Computed values

With r2SCAN meta-GGA, we obtain for an O atom (bonded to 1 In, 2 Ga and 1 Zn; 3.53 Å from the defect) at an O vacancy (charge 0; the missing O was bonded to 1 In, 1 Ga and 2 Zn; nearest metals Zn at 1.6 Å, Zn at 1.6 Å, In at 2.0 Å, Ga at 2.3 Å and Zn at 3.3 Å) in In-Ga-Zn oxide (amorphous, 2:1:3 metal atomic ratio) (remark: not checked against measurements; a learned potential made the glass; with the core hole its sign may differ) an initial-state O 1s binding-energy shift (relative to its element's mean in the defect-free film) of 0.82 eV and an initial-state O 1s binding-energy shift (relative to the same atom without the defect) of 0.15 eV.
With r2SCAN meta-GGA, we obtain for an O atom (bonded to 1 In and 2 Ga; 2.72 Å from the defect) at an O vacancy (charge +2; the missing O was bonded to 3 In and 1 Ga; nearest metals Ga at 2.3 Å, In at 2.3 Å, In at 2.4 Å, In at 2.7 Å and Ga at 2.9 Å) in amorphous In-Ga oxide (In:Ga = 1:2) (remark: not checked against measurements; a learned potential made the glass; without the cell's charged background, about 0.2 eV higher per unit of positive charge; with the core hole its sign may differ) an initial-state O 1s binding-energy shift (relative to its element's mean in the defect-free film) of 0.31 eV and an initial-state O 1s binding-energy shift (relative to the same atom without the defect) of 0.09 eV.
Calculations on an O atom (bonded to 3 In and 1 Ga; 4.00 Å from the defect) at interstitial H (charge -1; as a hydroxyl; nearest metals Ga at 2.6 Å, Ga at 2.6 Å, Ga at 2.8 Å, Ga at 3.4 Å and Zn at 3.4 Å) in In-Ga-Zn oxide (amorphous, 2:3:1 metal atomic ratio) with r2SCAN meta-GGA (remark: not checked against measurements; a learned potential made the glass; it may ionize in a larger cell; metals trap two of the electrons, and in HSE06 such forms are almost never as stable as charge +1; without the cell's charged background, about 0.2 eV higher per unit of positive charge; with the core hole its sign may differ) yield an initial-state O 1s binding-energy shift (relative to its element's mean in the defect-free film) of 0.65 eV and an initial-state O 1s binding-energy shift (relative to the same atom without the defect) of 0.04 eV.
Calculations on an O atom (bonded to 2 In and 1 Ga; 3.96 Å from the defect) at an O vacancy (charge 0; the missing O was bonded to 3 Ga; nearest metals Ga at 1.5 Å, Ga at 1.6 Å, Ga at 2.4 Å, In at 3.4 Å and Ga at 3.4 Å) in amorphous indium-gallium oxide (1:1 In:Ga) with r2SCAN meta-GGA (remark: not checked against measurements; a learned potential made the glass; with the core hole its sign may differ) yield an initial-state O 1s binding-energy shift (relative to its element's mean in the defect-free film) of -0.30 eV and an initial-state O 1s binding-energy shift (relative to the same atom without the defect) of 0.19 eV.
With r2SCAN meta-GGA, we obtain for an O atom (bonded to 1 In and 2 Ga; 2.78 Å from the defect) at an O vacancy holding one H (charge +1; as H on metal; the missing O was bonded to 2 Ga and 1 Zn; nearest metals Ga at 1.7 Å, Zn at 2.1 Å, Ga at 2.8 Å, Zn at 2.9 Å and In at 3.4 Å) in In-Ga-Zn oxide (amorphous, 2:1:2 metal atomic ratio) (remark: not checked against measurements; a learned potential made the glass; includes a lasting rearrangement of the glass; without the cell's charged background, about 0.2 eV higher per unit of positive charge; with the core hole its sign may differ) an initial-state O 1s binding-energy shift (relative to its element's mean in the defect-free film) of 0.54 eV and an initial-state O 1s binding-energy shift (relative to the same atom without the defect) of -0.01 eV.
Calculations on an O atom (bonded to 2 Ga and 1 Zn; 3.16 Å from the defect) at an O vacancy with one H 2.5 Å away (charge -1; as H on metal; the missing O was bonded to 1 Ga and 2 Zn; the metals nearest to the vacant site are Ga at 1.6 Å, Zn at 1.7 Å, Zn at 2.2 Å, Ga at 2.9 Å and Ga at 3.3 Å) in amorphous gallium-zinc oxide (1:1 Ga:Zn) with r2SCAN meta-GGA (remark: not checked against measurements; a learned potential made the glass; metals trap two of the electrons; without the cell's charged background, about 0.2 eV higher per unit of positive charge; with the core hole its sign may differ) yield an initial-state O 1s binding-energy shift (relative to its element's mean in the defect-free film) of -0.47 eV and an initial-state O 1s binding-energy shift (relative to the same atom without the defect) of -0.13 eV.
With r2SCAN meta-GGA, we obtain for an O atom (bonded to 3 Ga; 2.67 Å from the defect) (the higher in shift of 2 such) at an O vacancy holding two H (charge +2; as one H on metal and a hydroxyl; the missing O was bonded to 3 Ga; nearest metals Ga at 1.8 Å, Ga at 1.8 Å, Ga at 2.5 Å, Ga at 3.3 Å and Ga at 3.4 Å) in amorphous gallium-zinc oxide (5:1 Ga:Zn) (remark: not checked against measurements; a learned potential made the glass; without the cell's charged background, about 0.2 eV higher per unit of positive charge; with the core hole its sign may differ) an initial-state O 1s binding-energy shift (relative to its element's mean in the defect-free film) of 0.47 eV and an initial-state O 1s binding-energy shift (relative to the same atom without the defect) of 0.46 eV.
Calculations on an O atom (bonded to 3 Ga; 3.54 Å from the defect) at interstitial H (charge +1; as a hydroxyl; nearest metals Zn at 2.5 Å, Ga at 2.5 Å, Zn at 2.6 Å, Zn at 2.9 Å and Zn at 3.1 Å) in amorphous gallium-zinc oxide (1:2 Ga:Zn) with r2SCAN meta-GGA (remark: not checked against measurements; a learned potential made the glass; without the cell's charged background, about 0.2 eV higher per unit of positive charge; with the core hole its sign may differ) yield an initial-state O 1s binding-energy shift (relative to its element's mean in the defect-free film) of 0.95 eV and an initial-state O 1s binding-energy shift (relative to the same atom without the defect) of 0.04 eV.
With r2SCAN meta-GGA, we obtain for an O atom (bonded to 1 In and 3 Zn; to 1 In and 2 Zn without the defect; 3.15 Å from the defect) at an O vacancy holding one H (charge -1; as H on metal; the missing O was bonded to 2 In and 2 Zn; nearest metals Zn at 1.8 Å, In at 1.9 Å, In at 1.9 Å, Zn at 2.5 Å and Zn at 3.1 Å) in amorphous In-Ga-Zn oxide (In:Ga:Zn = 5:1:6) (remark: not checked against measurements; a learned potential made the glass; the structure isn't a minimum in HSE06; metals trap two of the electrons, and in HSE06 such forms are almost never as stable as charge +1; without the cell's charged background, about 0.2 eV higher per unit of positive charge; with the core hole its sign may differ) an initial-state O 1s binding-energy shift (relative to its element's mean in the defect-free film) of 0.20 eV and an initial-state O 1s binding-energy shift (relative to the same atom without the defect) of -0.04 eV.
With r2SCAN meta-GGA, we obtain for an O atom (bonded to 4 In; 2.52 Å from the defect) at an O vacancy (charge +2; the missing O was bonded to 4 In; nearest metals In at 2.0 Å, In at 2.5 Å, In at 2.9 Å, In at 3.0 Å and Zn at 3.2 Å) in amorphous indium-zinc oxide (5:1 In:Zn) (remark: not checked against measurements; a learned potential made the glass; includes a lasting rearrangement of the glass; without the cell's charged background, about 0.2 eV higher per unit of positive charge; with the core hole its sign may differ) an initial-state O 1s binding-energy shift (relative to its element's mean in the defect-free film) of 0.65 eV and an initial-state O 1s binding-energy shift (relative to the same atom without the defect) of 0.19 eV.
With r2SCAN meta-GGA, we obtain for an O atom (neighbours Ga at 1.97 Å (which has 5 O), In at 2.15 Å (6 O), Zn at 2.16 Å (4 O), Ga at 2.27 Å (5 O); 2.45 Å from the defect) at an O vacancy with one H 3.5 Å away (charge -1; as H on metal; the missing O was bonded to 1 Ga and 3 Zn; the metals nearest to the vacant site are Zn at 1.5 Å, Ga at 1.7 Å, Zn at 2.0 Å, In at 3.3 Å and Ga at 3.5 Å) in amorphous In-Ga-Zn oxide (In:Ga:Zn = 3:2:1) (remark: not checked against measurements; a learned potential made the glass; metals trap two of the electrons, and in HSE06 such forms are almost never as stable as charge +1; without the cell's charged background, about 0.2 eV higher per unit of positive charge; with the core hole its sign may differ) an initial-state O 1s binding-energy shift (relative to its element's mean in the defect-free film) of 0.23 eV and an initial-state O 1s binding-energy shift (relative to the same atom without the defect) of 0.46 eV.
Calculations on an O atom (bonded to 2 In and 1 Ga; to 1 In, 1 Ga and 1 Zn without the defect; 2.75 Å from the defect) at an O vacancy (charge +2; the missing O was bonded to 1 In and 2 Zn; nearest metals Zn at 2.0 Å, In at 2.0 Å, Zn at 2.1 Å, Ga at 3.5 Å and In at 3.7 Å) in In-Ga-Zn oxide (amorphous, 1:2:1 metal atomic ratio) with r2SCAN meta-GGA (remark: not checked against measurements; a learned potential made the glass; includes a lasting rearrangement of the glass; without the cell's charged background, about 0.2 eV higher per unit of positive charge; with the core hole its sign may differ) yield an initial-state O 1s binding-energy shift (relative to its element's mean in the defect-free film) of -0.16 eV and an initial-state O 1s binding-energy shift (relative to the same atom without the defect) of 0.51 eV.
With r2SCAN meta-GGA, we obtain for an O atom (bonded to 4 In; 2.93 Å from the defect) at interstitial H (charge -1; as a hydroxyl; nearest metals In at 2.6 Å, Zn at 2.6 Å, In at 2.6 Å, In at 2.9 Å and Zn at 2.9 Å) in amorphous indium-zinc oxide (1:1 In:Zn) (remark: not checked against measurements; a learned potential made the glass; metals trap two of the electrons, and in HSE06 such forms are almost never as stable as charge +1; includes a lasting rearrangement of the glass; without the cell's charged background, about 0.2 eV higher per unit of positive charge; with the core hole its sign may differ) an initial-state O 1s binding-energy shift (relative to its element's mean in the defect-free film) of 0.20 eV and an initial-state O 1s binding-energy shift (relative to the same atom without the defect) of 0.23 eV.
Calculations on an O atom (bonded to 1 In, 1 Ga and 1 Zn; 3.35 Å from the defect) at interstitial H (charge -1; as a hydroxyl; nearest metals Ga at 2.4 Å, Ga at 2.4 Å, Ga at 2.5 Å, In at 2.6 Å and Ga at 2.8 Å) in In-Ga-Zn oxide (amorphous, 1:4:1 metal atomic ratio) with r2SCAN meta-GGA (remark: not checked against measurements; a learned potential made the glass; metals trap two of the electrons, and in HSE06 such forms are almost never as stable as charge +1; includes a lasting rearrangement of the glass; without the cell's charged background, about 0.2 eV higher per unit of positive charge; with the core hole its sign may differ) yield an initial-state O 1s binding-energy shift (relative to its element's mean in the defect-free film) of -0.57 eV and an initial-state O 1s binding-energy shift (relative to the same atom without the defect) of -0.16 eV.
With r2SCAN meta-GGA, we obtain for an O atom (neighbours Zn at 1.92 Å (which has 4 O), Zn at 2.06 Å (4 O), In at 2.13 Å (5 O), In at 2.37 Å (6 O); 2.03 Å from the defect) at an O vacancy (charge +2; the missing O was bonded to 1 In and 3 Zn; nearest metals Zn at 2.2 Å, In at 2.2 Å, Zn at 2.3 Å, Zn at 2.3 Å and In at 2.8 Å) in In-Ga-Zn oxide (amorphous, 5:1:3 metal atomic ratio) (remark: not checked against measurements; a learned potential made the glass; without the cell's charged background, about 0.2 eV higher per unit of positive charge; with the core hole its sign may differ) an initial-state O 1s binding-energy shift (relative to its element's mean in the defect-free film) of 0.88 eV and an initial-state O 1s binding-energy shift (relative to the same atom without the defect) of 0.97 eV.
With r2SCAN meta-GGA, we obtain for an O atom (bonded to 1 Ga and 3 Zn; 3.63 Å from the defect) at an O vacancy (charge 0; the missing O was bonded to 4 Zn; nearest metals Zn at 1.6 Å, Zn at 1.8 Å, Zn at 1.9 Å, Zn at 2.6 Å and Ga at 3.5 Å) in In-Ga-Zn oxide (amorphous, 1:3:6 metal atomic ratio) (remark: not checked against measurements; a learned potential made the glass; with the core hole its sign may differ) an initial-state O 1s binding-energy shift (relative to its element's mean in the defect-free film) of 0.20 eV and an initial-state O 1s binding-energy shift (relative to the same atom without the defect) of -0.17 eV.
With r2SCAN meta-GGA, we obtain for an O atom (bonded to 2 In and 1 Ga; 3.90 Å from the defect) at an O vacancy (charge +2; the missing O was bonded to 4 In; nearest metals In at 2.2 Å, In at 2.4 Å, In at 2.6 Å, In at 2.7 Å and In at 3.5 Å) in amorphous indium-gallium oxide (2:1 In:Ga) (remark: not checked against measurements; a learned potential made the glass; without the cell's charged background, about 0.2 eV higher per unit of positive charge; with the core hole its sign may differ) an initial-state O 1s binding-energy shift (relative to its element's mean in the defect-free film) of -0.51 eV and an initial-state O 1s binding-energy shift (relative to the same atom without the defect) of 0.07 eV.
With r2SCAN meta-GGA, we obtain for an O atom (bonded to 3 In; 3.48 Å from the defect) at an O vacancy (charge +2; the missing O was bonded to 3 In; nearest metals In at 2.0 Å, In at 2.1 Å, In at 2.2 Å, In at 3.4 Å and In at 3.6 Å) in am-In2O3 (remark: not checked against measurements; a learned potential made the glass; without the cell's charged background, about 0.2 eV higher per unit of positive charge; with the core hole its sign may differ) an initial-state O 1s binding-energy shift (relative to its element's mean in the defect-free film) of -0.40 eV and an initial-state O 1s binding-energy shift (relative to the same atom without the defect) of -0.14 eV.
Calculations on an O atom (bonded to 1 In, 1 Ga and 1 Zn; 2.69 Å from the defect) at interstitial H (charge +1; as a hydroxyl; nearest metals Zn at 2.5 Å, Zn at 2.5 Å, In at 2.7 Å, In at 2.7 Å and In at 2.7 Å) in amorphous In-Ga-Zn oxide (In:Ga:Zn = 1:1:2) with r2SCAN meta-GGA (remark: not checked against measurements; a learned potential made the glass; includes a lasting rearrangement of the glass; without the cell's charged background, about 0.2 eV higher per unit of positive charge; with the core hole its sign may differ) yield an initial-state O 1s binding-energy shift (relative to its element's mean in the defect-free film) of -0.70 eV and an initial-state O 1s binding-energy shift (relative to the same atom without the defect) of 0.00 eV.
Calculations on an O atom (bonded to 1 In and 3 Zn; 3.39 Å from the defect) at interstitial H (charge -1; as a hydroxyl; nearest metals Zn at 2.4 Å, Zn at 2.4 Å, Zn at 2.7 Å, Zn at 2.8 Å and Zn at 2.9 Å) in amorphous indium-zinc oxide (1:3 In:Zn) with r2SCAN meta-GGA (remark: not checked against measurements; a learned potential made the glass; it may ionize in a larger cell; metals trap two of the electrons, and in HSE06 such forms are almost never as stable as charge +1; includes a lasting rearrangement of the glass; without the cell's charged background, about 0.2 eV higher per unit of positive charge; with the core hole its sign may differ) yield an initial-state O 1s binding-energy shift (relative to its element's mean in the defect-free film) of -0.34 eV and an initial-state O 1s binding-energy shift (relative to the same atom without the defect) of -0.07 eV.
With r2SCAN meta-GGA, we obtain for an O atom (bonded to 3 In and 1 Ga; 3.68 Å from the defect) at an O vacancy holding one H (charge -1; as H on metal; the missing O was bonded to 2 In and 2 Zn; nearest metals Zn at 1.7 Å, In at 1.9 Å, Zn at 2.2 Å, In at 2.4 Å and Zn at 3.3 Å) in In-Ga-Zn oxide (amorphous, 3:1:1 metal atomic ratio) (remark: not checked against measurements; a learned potential made the glass; it may ionize in a larger cell; metals trap two of the electrons, and in HSE06 such forms are almost never as stable as charge +1; without the cell's charged background, about 0.2 eV higher per unit of positive charge; with the core hole its sign may differ) an initial-state O 1s binding-energy shift (relative to its element's mean in the defect-free film) of 0.24 eV and an initial-state O 1s binding-energy shift (relative to the same atom without the defect) of -0.28 eV.
With r2SCAN meta-GGA, we obtain for an O atom (bonded to 4 Ga; 3.53 Å from the defect) at an O vacancy with one H 2.9 Å away (charge -1; as H on metal; the missing O was bonded to 3 Ga; the metals nearest to the vacant site are Ga at 1.3 Å, Ga at 1.6 Å, Ga at 2.6 Å, Ga at 3.5 Å and Ga at 3.5 Å) in am-Ga2O3 (remark: not checked against measurements; a learned potential made the glass; metals trap two of the electrons; without the cell's charged background, about 0.2 eV higher per unit of positive charge; with the core hole its sign may differ) an initial-state O 1s binding-energy shift (relative to its element's mean in the defect-free film) of 0.58 eV and an initial-state O 1s binding-energy shift (relative to the same atom without the defect) of -0.02 eV.
Calculations on an O atom (bonded to 3 Ga; 3.59 Å from the defect) at interstitial H (charge +1; as a hydroxyl; nearest metals Ga at 2.3 Å, Ga at 2.5 Å, In at 2.5 Å, Ga at 2.6 Å and Ga at 3.0 Å) in amorphous In-Ga oxide (In:Ga = 1:5) with r2SCAN meta-GGA (remark: not checked against measurements; a learned potential made the glass; without the cell's charged background, about 0.2 eV higher per unit of positive charge; with the core hole its sign may differ) yield an initial-state O 1s binding-energy shift (relative to its element's mean in the defect-free film) of -0.51 eV and an initial-state O 1s binding-energy shift (relative to the same atom without the defect) of 0.16 eV.
With r2SCAN meta-GGA, we obtain for an O atom (bonded to 2 Ga and 1 Zn; 3.23 Å from the defect) at interstitial H (charge +1; as a hydroxyl; nearest metals Ga at 2.3 Å, Ga at 2.6 Å, Ga at 2.7 Å, Ga at 3.1 Å and Ga at 3.3 Å) in amorphous gallium-zinc oxide (2:1 Ga:Zn) (remark: not checked against measurements; a learned potential made the glass; includes a lasting rearrangement of the glass; without the cell's charged background, about 0.2 eV higher per unit of positive charge; with the core hole its sign may differ) an initial-state O 1s binding-energy shift (relative to its element's mean in the defect-free film) of 0.10 eV and an initial-state O 1s binding-energy shift (relative to the same atom without the defect) of 0.39 eV.